First-principles data

## underdense amorphous InGaZnO$_{4}$ of density 5.24 g/cm³, O atom (bonded to 1 Ga and 3 Zn; 3.74 Å from the defect) at an O vacancy (charge +2; the missing O was bonded to 1 In, 1 Ga and 1 Zn; nearest metals In at 1.8 Å, Zn at 2.1 Å, Ga at 2.5 Å, Zn at 2.8 Å and Zn at 3.1 Å)
r²SCAN results
remark: such values missed their lab check; a learned potential made the glass; includes a lasting rearrangement of the glass
¹⁷O NMR quadrupolar coupling parameter C_Q: 1.71 MHz
quadrupolar asymmetry: 0.84